Simulation summary

Rh2Pt2Ca3Ge4 (Immm), neutral rhodium antisite on the germanium site (3-fold site), 33-atom simulation cell | r2SCAN+SOC | density of states within about 0.4 eV of the Fermi energy: 0.397 states/eV per atom
Ti4GeC2P (P-6m2) | vdW-DF3-opt2 | density of states within about 0.4 eV of the Fermi energy: 0.420 states/eV per atom
ordered Sn0.4Si0.6 (Cm), tin-site antimony (site 1 of 4), substitution level 1/12 | DFT (PBEsol) | density of states within about 0.4 eV of the Fermi energy: 0.200 states/eV per atom
AlZnBa4 (P4/mmm) | r2SCAN+rVV10+SOC | density of states within about 0.4 eV of the Fermi energy: 0.877 states/eV per atom
CuPdPtHf (I-4m2) | hybrid DFT (HSE06) | density of states within about 0.4 eV of the Fermi energy: 0.298 states/eV per atom
VNb2ZrN4 (Pmm2), niobium-site tungsten (site 1 of 2), substitution level 1/8 | r2SCAN+SOC | density of states within about 0.4 eV of the Fermi energy: 0.361 states/eV per atom
Zr6C3O2 (C2/m) | DFT (PBEsol) | density of states within about 0.4 eV of the Fermi energy: 0.295 states/eV per atom
ordered Sn0.125Si0.875 (P21/m), tin-site aluminum, doped with 25% aluminum | r2SCAN+SOC | density of states within about 0.4 eV of the Fermi energy: 0.065 states/eV per atom
L12 InNi3 | DFT (PBEsol) | density of states within about 0.4 eV of the Fermi energy: 1.141 states/eV per atom | largest on-site spin moment: 0.251 Bohr magnetons
W2NbTaS8 (P-6m2), sulfur-site chlorine (site 2 of 4), substitution level 1/24 | HSE06+D3(BJ) | density of states within about 0.4 eV of the Fermi energy: 0.344 states/eV per atom
Al2NbSr3O9 (P-3m1) | DFT (r2SCAN) | density of states within about 0.4 eV of the Fermi energy: 0.342 states/eV per atom
In2Ag3Au8 (Cmmm) | r2SCAN+SOC | density of states within about 0.4 eV of the Fermi energy: 0.300 states/eV per atom
Co4Nb3Ge4 (Immm) | HISS | density of states within about 0.4 eV of the Fermi energy: 0.344 states/eV per atom
V4C2PS (P-6m2), N substituting for C, 1 in 8 | BEEF-vdW | density of states within about 0.4 eV of the Fermi energy: 0.679 states/eV per atom
Cr4GeSe8 (F-43m), neutral germanium antisite on the selenium site (3-fold site), 26-atom simulation cell | DFT-LDA | density of states within about 0.4 eV of the Fermi energy: 0.397 states/eV per atom | spin polarisation of the electronic states near the Fermi level: 38.89 % | net spin magnetic moment per cell: 20.12 Bohr magnetons | largest on-site spin moment: 3.106 Bohr magnetons
TaIrSi (Pnma), Hf substituting for Ta, 1 in 8 | r2SCAN+SOC | density of states within about 0.4 eV of the Fermi energy: 0.314 states/eV per atom